First-principles data

hexagonal Hf<sub>4</sub>SiC<sub>2</sub>As (space group P-6m2) by r2SCAN meta-GGA => ratio of absorption cross-section to particle volume for a small sphere suspended in water at wavelengths of 400 to 700 nm 14 μm²/μm³, ratio of absorption cross-section to particle volume for a small sphere suspended in water at wavelengths of 700 to 1350 nm 5.4 μm²/μm³
cubic YPt<sub>4</sub>Sn<sub>12</sub> intermetallic (space group Im-3) by r2SCAN meta-GGA => ratio of absorption cross-section to particle volume for a small sphere suspended in water at wavelengths of 400 to 700 nm 13 μm²/μm³, ratio of absorption cross-section to particle volume for a small sphere suspended in water at wavelengths of 700 to 1350 nm 4.6 μm²/μm³
hexagonal Y<sub>2</sub>PdGe<sub>3</sub> (yttrium palladium germanide) (space group P6/mmm) by r2SCAN meta-GGA => ratio of absorption cross-section to particle volume for a small sphere suspended in water at wavelengths of 400 to 700 nm 13 μm²/μm³, ratio of absorption cross-section to particle volume for a small sphere suspended in water at wavelengths of 700 to 1350 nm 5.4 μm²/μm³
tetragonal Pt<sub>2</sub>SrSbAs (space group P4/nmm) by r2SCAN meta-GGA => ratio of absorption cross-section to particle volume for a small sphere suspended in water at wavelengths of 400 to 700 nm 26 μm²/μm³, ratio of absorption cross-section to particle volume for a small sphere suspended in water at wavelengths of 700 to 1350 nm 6.0 μm²/μm³
hexagonal Rh<sub>6</sub>SrGeSb<sub>3</sub> (space group P-6m2) by r2SCAN meta-GGA => ratio of absorption cross-section to particle volume for a small sphere suspended in water at wavelengths of 400 to 700 nm 14 μm²/μm³, ratio of absorption cross-section to particle volume for a small sphere suspended in water at wavelengths of 700 to 1350 nm 4.7 μm²/μm³
monoclinic MgPd<sub>4</sub>Cu intermetallic (space group C2/m) by r2SCAN meta-GGA => ratio of absorption cross-section to particle volume for a small sphere suspended in water at wavelengths of 400 to 700 nm 21 μm²/μm³, ratio of absorption cross-section to particle volume for a small sphere suspended in water at wavelengths of 700 to 1350 nm 5.3 μm²/μm³
tetragonal La<sub>2</sub>MgCu<sub>4</sub>Al<sub>3</sub> intermetallic (space group P-4m2) by r2SCAN meta-GGA => ratio of absorption cross-section to particle volume for a small sphere suspended in water at wavelengths of 400 to 700 nm 24 μm²/μm³, ratio of absorption cross-section to particle volume for a small sphere suspended in water at wavelengths of 700 to 1350 nm 5.4 μm²/μm³
rhombohedral La<sub>6</sub>CoPdPt<sub>2</sub> intermetallic (space group R3) by r2SCAN meta-GGA => ratio of absorption cross-section to particle volume for a small sphere suspended in water at wavelengths of 400 to 700 nm 21 μm²/μm³, ratio of absorption cross-section to particle volume for a small sphere suspended in water at wavelengths of 700 to 1350 nm 5.8 μm²/μm³
rocksalt titanium(IV) carbide (space group Fm-3m) by r2SCAN meta-GGA => ratio of absorption cross-section to particle volume for a small sphere suspended in water at wavelengths of 400 to 700 nm 12 μm²/μm³, ratio of absorption cross-section to particle volume for a small sphere suspended in water at wavelengths of 700 to 1350 nm 5.7 μm²/μm³
Ba2Pt3ZnSi4 (space group P-4m2) by r2SCAN meta-GGA => ratio of absorption cross-section to particle volume for a small sphere suspended in water at wavelengths of 400 to 700 nm 26 μm²/μm³, ratio of absorption cross-section to particle volume for a small sphere suspended in water at wavelengths of 700 to 1350 nm 6.4 μm²/μm³
Sc3SnO (space group P4/mbm) by r2SCAN meta-GGA => ratio of absorption cross-section to particle volume for a small sphere suspended in water at wavelengths of 400 to 700 nm 17 μm²/μm³, ratio of absorption cross-section to particle volume for a small sphere suspended in water at wavelengths of 700 to 1350 nm 8.0 μm²/μm³
tetragonal Ba<sub>2</sub>CuZn<sub>3</sub>Ge<sub>4</sub> (barium copper zinc germanide) (space group P-4m2) by r2SCAN meta-GGA => ratio of absorption cross-section to particle volume for a small sphere suspended in water at wavelengths of 400 to 700 nm 15 μm²/μm³, ratio of absorption cross-section to particle volume for a small sphere suspended in water at wavelengths of 700 to 1350 nm 8.0 μm²/μm³